Computed values

DD-RSH-CAM predicts that a Sn(Zn) center in MgO2Zn (#26) (ordered alloy) has a nearest-neighbour distance dNN of Sn (neighbour: O), charge +2 of 1.94 angstrom, a displacement of Sn from the lattice site in charge state +2 of 0.06 angstrom, a nearest-neighbour distance dNN of Sn (neighbour: O), charge +1 of 2.03 angstrom, a displacement of Sn from the lattice site in charge state +1 of 0.01 angstrom, a nearest-neighbour distance dNN of Sn (neighbour: O), charge 0 of 2.07 angstrom and a displacement of Sn from the lattice site in charge state 0 of 0.08 angstrom.